crystal, method, remark, result
adsorbed Mn monomer at a type-B step (triangular microfacet) on Ir(111), transition-state theory on PBEsol with r2SCAN+rVV10's prefactor, the same calculation in r2SCAN+rVV10 missed its lab check on barriers, terrace diffusion hop rate per path at 25 °C 9.1e+08 s⁻¹; terrace diffusion hop rate per path at 100 °C 4.4e+09 s⁻¹; terrace diffusion hop rate per path at 250 °C 2.7e+10 s⁻¹; terrace diffusion hop rate per path at 400 °C 7.3e+10 s⁻¹
"single In atom adsorbed at an A-type, square-microfaceted step of Re(0001)", transition-state theory on r2SCAN+rVV10, "this method missed its lab check on barriers; only a scale, as the barrier is under 3 kT", terrace diffusion hop rate per path at 25 °C 5.6e+10 s⁻¹; terrace diffusion hop rate per path at 100 °C 1e+11 s⁻¹; terrace diffusion hop rate per path at 250 °C 2e+11 s⁻¹; terrace diffusion hop rate per path at 400 °C 3e+11 s⁻¹
"single Bi atom adsorbed at an A-type, square-microfaceted step of Pd(111)", transition-state theory on PBEsol, "the same calculation in r2SCAN+rVV10 missed its lab check on barriers; only a scale, as the barrier is under 3 kT", terrace diffusion hop rate per path at 100 °C 7.4e+10 s⁻¹; terrace diffusion hop rate per path at 250 °C 1.7e+11 s⁻¹; terrace diffusion hop rate per path at 400 °C 2.8e+11 s⁻¹
a single Mg adatom at an A step (with a square microfacet) of Hf(0001), transition-state theory on RPBE with PBEsol's prefactor, "the same calculation in r2SCAN+rVV10 missed its lab check on barriers; the slab's magnetism may be an artefact; only a scale, as the barrier is under 3 kT", terrace diffusion hop rate per path at 100 °C 1.9e+11 s⁻¹; terrace diffusion hop rate per path at 250 °C 4e+11 s⁻¹; terrace diffusion hop rate per path at 400 °C 6.2e+11 s⁻¹